Within HSE06, SrCaAuSb in F-43m is found to have a calculated E<sub>g</sub> of 0.68 eV.
Ti2Pd2Zn2InAl in P-4m2 was studied in HSE06, where its calculated E<sub>g</sub> equals 0.00 eV.
Within DD-r²SCANH, WAlO<sub>4</sub> in C2/m ((010) in-plane biaxial strain of -1%) is found to have a calculated direct gap E<sub>g</sub>,dir of 2.922 eV.
Within SCAN, Zr<sub>3</sub>InN in Pmmm is found to have an electronic DOS in a window of about ±0.2 eV centered on the Fermi energy of 0.629 states/eV per atom.
MgAu<sub>2</sub>ZnSn in P3m1 was studied in PET-MAD-S 1.6 (machine-learned potential), where its average volume per atom equals 19.9 Å3/atom.
Within PET-OMat-S (machine-learned potential), Zr<sub>2</sub>Si<sub>3</sub>C<sub>4</sub>Ge in R3m (at p = 6 GPa) is found to have a lowest q = 0 optical phonon frequency ν<sub>opt</sub> (minus sign if imaginary) of 42.38 cm-1.
SrIrCoB<sub>2</sub> in I-4m2 was studied in r²SCAN+rVV10, where its electronic DOS in a window of about ±0.2 eV centered on the Fermi energy equals 0.203 states/eV per atom.
Ni<sub>4</sub>SiAs<sub>3</sub> in P-6m2 was studied in HSE06, where its electronic DOS in a window of about ±0.2 eV centered on the Fermi energy equals 0.275 states/eV per atom.